Computed values

DFT (LDA) predicts that antipolar orthorhombic (Pbca) HfO2 with uncompensated vacancies on 3.12% of the O sites (clamped to the polar phase's (111) plane at +2% biaxial strain, in its own lowest orientation, Hf32O62 cell) (remark: not checked against measurements) has a min(apc, bpc, cpc) of 5.003 Å, an intermediate pseudocubic lattice parameter of 5.017 Å and a longest edge of the pseudocubic cell of 5.221 Å.
r2SCAN+rVV10 predicts that monoclinic (P21/c) Hf0.75Zr0.25O2 with Gd on 6.25% of the cation sites and compensating vacancies on 1.56% of the O sites (stress-free, one quasi-random Hf23Zr7Gd2O63 cell) (remark: not checked against measurements) has a min(apc, bpc, cpc) of 5.142 Å, an intermediate pseudocubic lattice parameter of 5.202 Å and a longest edge of the pseudocubic cell of 5.306 Å.
r2SCAN+rVV10 gives polar orthorhombic Hf0.5Zr0.5O2 (space group 29) with cation-site Sr at 3.12% and compensating O vacancies on 1.56% of the O sublattice (lattice-matched to the polar phase's (001) plane under +2% biaxial strain, own minimum-energy orientation, cation disorder from a single Zr16Hf15SrO63 SQS) (remark: not checked against measurements) a min(apc, bpc, cpc) of 4.991 Å, an intermediate pseudocubic lattice parameter of 5.147 Å and a longest edge of the pseudocubic cell of 5.367 Å.
DFT (LDA) predicts that tetragonal (P42/nmc) HfO2 with Ba on 6.25% of the cation sites and compensating vacancies on 3.12% of the O sites (clamped to the polar phase's (111) plane at +2% biaxial strain, in its own lowest orientation, one quasi-random Hf30Ba2O62 cell) (remark: not checked against measurements; the tetragonal cell is distorted, and is tetragonal only on average) has a min(apc, bpc, cpc) of 5.080 Å, an intermediate pseudocubic lattice parameter of 5.090 Å and a longest edge of the pseudocubic cell of 5.208 Å.
r2SCAN+rVV10 predicts that In-doped antipolar orthorhombic Pbca ZrO2 with 6.25% In on the cation sites and 1.56% charge-compensating O vacancies on the O sites (lattice-matched to the polar phase's (001) plane under +2% biaxial strain, own minimum-energy orientation, cation disorder from a single Zr30In2O63 SQS) (remark: not checked against measurements) has a min(apc, bpc, cpc) of 4.961 Å, an intermediate pseudocubic lattice parameter of 5.170 Å and a longest edge of the pseudocubic cell of 5.375 Å.
DFT-r2SCAN gives Sr-doped antipolar orthorhombic Pbca Hf0.75Zr0.25O2 with 3.12% Sr on the cation sites and 1.56% charge-compensating O vacancies on the O sites (fully relaxed Hf23Zr8SrO63 supercell, one special quasi-random structure) (remark: not checked against measurements) a min(apc, bpc, cpc) of 5.023 Å, an intermediate pseudocubic lattice parameter of 5.100 Å and a longest edge of the pseudocubic cell of 5.257 Å.
DFT-PBEsol predicts that silicon and cerium co-doped HfO2, antipolar orthorhombic phase (Pbca), at 3.12% and 3.12% of cation sites, respectively (fully relaxed Hf30SiCeO64 supercell, one special quasi-random structure) (remark: not checked against measurements) has a min(apc, bpc, cpc) of 4.995 Å, an intermediate pseudocubic lattice parameter of 5.058 Å and a longest edge of the pseudocubic cell of 5.211 Å.
DFT-PBEsol gives Hf0.5Zr0.5O2 + 12.5 at.% Ti (cation basis), orthorhombic Pbca, antipolar (lattice-matched to the polar phase's (111) plane under -2% biaxial strain, own minimum-energy orientation, cation disorder from a single Hf14Zr14Ti4O64 SQS) (remark: not checked against measurements) a min(apc, bpc, cpc) of 4.936 Å, an intermediate pseudocubic lattice parameter of 4.993 Å and a longest edge of the pseudocubic cell of 5.169 Å.